Calculated properties

Formula & Symmetry & Theory & Remark & Average electron effective mass [m₀] \\
\hline
orthorhombic YMoN3 & Ama2 & PBEsol & doubtful & 0.65 \\
monoclinic Sr2ScSbO6 & C2/m & r2SCAN & - & 0.60 \\
tetragonal Cs3RbN6I2 & P4 & r2SCAN & doubtful & 0.70 \\
orthorhombic InAl4Sb5 & Imm2 & HSE06 & doubtful & 0.29 \\
monoclinic RbNaMgO2 & C2/c & PBEsol & - & 0.34 \\
monoclinic Mg2Cd2Se3Te & Pm & PBEsol & - & 0.12 \\
tetragonal NaLiCuPS4 & I-4 & HSEsol & - & 1.04 \\
monoclinic Ba2O2Te & C2/m & r²SCAN+D3(BJ)-ATM & - & 0.43 \\
monoclinic CsVOCl4 & C2 & r2SCAN & doubtful & 3.55 \\
SrAlSiO4F & C2/c & LDA & - & 0.43 \\
cubic RbKNaP & F-43m & HSE06 & - & 0.16 \\
Sr2Cu2MgO2S2 & I4/mmm & OFR2 & - & 0.27 \\
LaZrPO6 & P312 & LDA & - & 0.68 \\
NaLaZrO4 & P4/nmm & r2SCAN & - & 0.99 \\
rhombohedral CuScAl4O8 & R3m & r2SCAN & - & 0.47 \\
hexagonal Rb3CO3F & P63/m & SG4 & - & 0.55 \\